Simulation summary

r²SCAN run on cubic Laves phase SrIr₂ finished: ΔE_f = -0.33 eV per atom